Simulation summary

- VIr3 (space group Pm-3m), In substituting for V, 1 in 8: PBEsol density of states within about 0.4 eV of the Fermi level 0.630 states/eV per atom